Calculated properties

According to r2SCAN with a full core hole, an O atom (neighbours Ga at 1.93 Å (which has 4 O), Ga at 1.98 Å (5 O), Zn at 2.06 Å (4 O), In at 2.33 Å (6 O); 2.44 Å from the defect) at an O vacancy (charge 0; the missing O was bonded to 1 In, 1 Ga and 2 Zn; nearest metals Zn at 1.4 Å, Zn at 1.7 Å, In at 2.3 Å, Ga at 2.7 Å and Ga at 3.1 Å) in InGaZnO4 quenched into the amorphous state at 3 K ps⁻¹ (1 eV broadening, energies calibrated against the measured ZnO peak) (remark: such values missed their lab check; a learned potential made the glass; includes a lasting rearrangement of the glass) has a photon energy at which the O K-edge absorption cross section first reaches 0.25 Mb of 532.31 eV, an O K-edge XAS centroid (528–548 eV) of 538.36 eV, an O K-edge XANES peak energy (peak 1 of 2) of 533.9 eV and an E_peak (O K-edge XAS, 2nd of 2 peaks) of 538.7 eV.

At the r2SCAN with half a core hole level, an O atom (of a hydroxyl; neighbours Ga at 1.85 Å (which has 4 O), Zn at 2.12 Å (5 O); H at 0.968 Å; 0.97 Å from the defect) at interstitial H (charge +1; as a hydroxyl; nearest metals Ga at 2.4 Å, Zn at 2.5 Å, Zn at 2.8 Å, Zn at 2.9 Å and Zn at 2.9 Å) in amorphous 1:3:2 indium-gallium-zinc oxide (1 eV broadening, energies calibrated against the measured ZnO peak) (remark: such values missed their lab check; a learned potential made the glass) shows a photon energy at which the O K-edge absorption cross section first reaches 0.25 Mb of 533.58 eV, an O K-edge XAS centroid (528–548 eV) of 540.09 eV, an O K-edge XANES peak energy (peak 1 of 3) of 537.8 eV, an E_peak (O K-edge XAS, 2nd of 3 peaks) of 540.0 eV and an O K-edge XANES peak position (peak 3 of 3) of 542.4 eV.

According to LAK with a full core hole on r2SCAN geometries, the mean spectrum of 8 random O atoms in amorphous In-Ga-Zn oxide (In:Ga:Zn = 5:1:6) (defect-free, quenched sample 4, 1 eV broadening, energy scale calibrated to ZnO's measured peak) (remark: such values missed their lab check; a learned potential made the glass) has a photon energy at which the O K-edge absorption cross section first reaches 0.25 Mb of 531.56 eV, an O K-edge XAS centroid (528–548 eV) of 538.40 eV, an O K-edge XANES peak energy (peak 1 of 2) of 533.4 eV and an E_peak (O K-edge XAS, 2nd of 2 peaks) of 535.2 eV.

According to LAK with a full core hole on r2SCAN geometries, an O atom (neighbours Zn at 1.95 Å (which has 5 O), Zn at 1.99 Å (4 O), In at 2.10 Å (5 O), Zn at 2.12 Å (4 O)) in amorphous In-Ga-Zn oxide (In:Ga:Zn = 1:1:2) (defect-free, quenched sample 3, 1 eV broadening, energy scale calibrated to ZnO's measured peak) (remark: such values missed their lab check; a learned potential made the glass) has a photon energy at which the O K-edge absorption cross section first reaches 0.25 Mb of 531.96 eV, an O K-edge XAS centroid (528–548 eV) of 538.46 eV, an O K-edge XANES peak energy (peak 1 of 3) of 534.4 eV, an E_peak (O K-edge XAS, 2nd of 3 peaks) of 539.3 eV and an O K-edge XANES peak position (peak 3 of 3) of 545.8 eV.